DFT results

InRu₄Zr₅ (space group No. 123); HSEsol+SOC (remark: doubtful); near-Fermi-level density of states (DOS, window half-width ≈ 0.2 eV) 0.208 states/eV per atom
FeNb₂Se₆ (space group No. 12); HSE06; calculated energy band gap 0.0 eV
Ga₃Se₄Te₂Tl₃, two-dimensional crystal; PBEsol; ΔHf -0.2 eV per atom
MoO₃-II (space group No. 11), biaxially strained by -0.5% in the (001) plane; M06; calculated energy band gap 4.0 eV [observed: unstrained MoO3 (Pnma): band gap 2.9 eV (direct)]